Simulation summary

Formula, Space group, Theory, Result
tetragonal Sc₂TaNbO₈, #82, DFT (r2SCAN), density 6.206 g/cm³; mean distance to the nearest neighbour 1.937 Å; lattice constant a 5.007 Å; lattice constant c 10.50 Å; mean distance from Ta to its 4 nearest neighbours 1.896 Å; mean distance from Nb to its 4 nearest neighbours 1.886 Å
orthorhombic Al₃GaSb₂As₂, #42, DFT (PBE), density 4.216 g/cm³; mean distance to the nearest neighbour 2.558 Å; lattice constant a 8.454 Å; lattice constant b 8.463 Å; lattice constant c 11.98 Å; mean distance from Al to its 4 nearest neighbours 2.591 Å
PbSn, Cm, DFT (PBEsol), density 7.108 g/cm³; mean distance to the nearest neighbour 2.887 Å; lattice constant a 15.76 Å; lattice constant b 4.744 Å; lattice constant c 8.266 Å; β of the conventional cell 99.81 °
trigonal Hf₃Zr₃C₅N, #157, DFT (PBEsol), density 9.924 g/cm³; mean distance to the nearest neighbour 2.290 Å; lattice constant a 5.649 Å; lattice constant c 5.348 Å; mean distance from N to its 6 nearest neighbours 2.289 Å; mean distance from C to its 6 nearest neighbours 2.314 Å
monoclinic Al₈P₇Sb, #8, DFT (PBE), density 2.631 g/cm³; mean distance to the nearest neighbour 2.398 Å; lattice constant a 26.82 Å; lattice constant b 3.947 Å; lattice constant c 6.836 Å; β of the conventional cell 104.8 °
monoclinic In₂Ga₃AlSb₆, #8, DFT (r2SCAN), density 5.345 g/cm³; mean distance to the nearest neighbour 2.686 Å; lattice constant a 23.00 Å; lattice constant b 4.426 Å; lattice constant c 7.300 Å; β of the conventional cell 90.02 °
triclinic Zn₃CdSe₄O₁₂, #2, DFT (PBEsol), density 5.725 g/cm³; mean distance to the nearest neighbour 1.812 Å; lattice constant a 5.085 Å; lattice constant b 5.993 Å; lattice constant c 7.773 Å; mean distance from Cd to its 6 nearest neighbours 2.315 Å
monoclinic MgVPO₆, #8, DFT (LDA), density 3.334 g/cm³; mean distance to the nearest neighbour 1.646 Å; lattice constant a 9.344 Å; lattice constant b 3.475 Å; lattice constant c 6.359 Å; β of the conventional cell 102.6 °
W4As4IBr3, Pm, r2SCAN+D3(BJ), density 8.833 g/cm³; mean distance to the nearest neighbour 2.580 Å; lattice constant a 6.204 Å; lattice constant b 3.322 Å; lattice constant c 12.82 Å; β of the conventional cell 94.37 °
hexagonal LiS, #189, DFT (PBEsol), density 1.967 g/cm³; mean distance to the nearest neighbour 2.363 Å; lattice constant a 6.795 Å; lattice constant c 4.941 Å; mean distance from Li to its 6 nearest neighbours 2.587 Å
tetragonal Mo₈MnCoPt₂Ni₄, #139, DFT (PBEsol), density 11.77 g/cm³; mean distance to the nearest neighbour 2.601 Å; lattice constant a 5.273 Å; lattice constant c 15.29 Å; mean distance from Co to its 12 nearest neighbours 2.613 Å; mean distance from Mn to its 12 nearest neighbours 2.603 Å
rhombohedral Ag₅Bi, #155, DFT (PBE), density 10.34 g/cm³; mean distance to the nearest neighbour 2.978 Å; lattice constant a 5.352 Å; lattice constant c 14.54 Å; mean distance from Ag to its 12 nearest neighbours 3.048 Å
trigonal MgZn₅O₆, #157, DFT (PBE), density 5.004 g/cm³; mean distance to the nearest neighbour 1.996 Å; lattice constant a 5.694 Å; lattice constant c 5.285 Å; mean distance from Zn to its 4 nearest neighbours 2.006 Å; mean distance from Mg to its 4 nearest neighbours 1.986 Å
tetragonal CaLa₃In₄, #107, DFT (PBEsol), density 6.623 g/cm³; mean distance to the nearest neighbour 3.217 Å; lattice constant a 7.176 Å; lattice constant c 8.921 Å; mean distance from Ca to its 12 nearest neighbours 3.474 Å; mean distance from La to its 12 nearest neighbours 3.479 Å
monoclinic In₂GaAlN₄, #6, DFT (PBE), density 5.893 g/cm³; mean distance to the nearest neighbour 1.992 Å; lattice constant a 5.475 Å; lattice constant b 3.352 Å; lattice constant c 5.871 Å; β of the conventional cell 90.08 °
monoclinic BaPb₂Zn₃O₆, #5, DFT (PBE), density 7.018 g/cm³; mean distance to the nearest neighbour 2.100 Å; lattice constant a 10.01 Å; lattice constant b 5.720 Å; lattice constant c 6.975 Å; β of the conventional cell 90.83 °
rhombohedral CsRb₃Au₇Sn₂, #160, DFT (r2SCAN), density 8.317 g/cm³; mean distance to the nearest neighbour 2.948 Å; lattice constant a 6.892 Å; lattice constant c 29.20 Å; mean distance from Cs to its 17 nearest neighbours 3.907 Å; mean distance from Rb to its 17 nearest neighbours 3.952 Å
Cu4Mn2SiGeS8, Pm, DFT (r2SCAN), density 4.003 g/cm³; mean distance to the nearest neighbour 2.241 Å; lattice constant a 6.185 Å; lattice constant b 7.533 Å; lattice constant c 6.422 Å; β of the conventional cell 90.04 °
tetragonal Ba₂Pb₂Zr₃NbO₁₂, #107, DFT (PBEsol), density 7.310 g/cm³; mean distance to the nearest neighbour 2.207 Å; lattice constant a 5.855 Å; lattice constant c 16.53 Å; mean distance from Nb to its 6 nearest neighbours 2.021 Å; mean distance from Zr to its 6 nearest neighbours 2.085 Å
monoclinic Li₂Ga₂SeS₃, #8, DFT (PBEsol), density 3.306 g/cm³; mean distance to the nearest neighbour 2.288 Å; lattice constant a 13.16 Å; lattice constant b 3.832 Å; lattice constant c 6.638 Å; β of the conventional cell 99.73 °
rhombohedral Ca₃La₃CdPb, #166, DFT (PBEsol), density 5.686 g/cm³; mean distance to the nearest neighbour 3.476 Å; lattice constant a 6.953 Å; lattice constant c 17.92 Å; mean distance from Pb to its 12 nearest neighbours 3.538 Å; mean distance from Cd to its 12 nearest neighbours 3.538 Å
orthorhombic SnHf₂SiO₈, #44, DFT (PBE), density 7.559 g/cm³; mean distance to the nearest neighbour 1.928 Å; lattice constant a 6.622 Å; lattice constant b 6.728 Å; lattice constant c 6.230 Å; mean distance from Si to its 4 nearest neighbours 1.814 Å
trigonal MgCd₃Zn₄Se₈, #156, DFT (PBE), density 4.955 g/cm³; mean distance to the nearest neighbour 2.530 Å; lattice constant a 8.378 Å; lattice constant c 6.918 Å; mean distance from Cd to its 4 nearest neighbours 2.650 Å; mean distance from Mg to its 4 nearest neighbours 2.570 Å
orthorhombic ZrPtSiGe, #31, DFT (PBE), density 9.236 g/cm³; mean distance to the nearest neighbour 2.568 Å; lattice constant a 4.050 Å; lattice constant b 6.177 Å; lattice constant c 5.563 Å; mean distance from Si to its 10 nearest neighbours 2.831 Å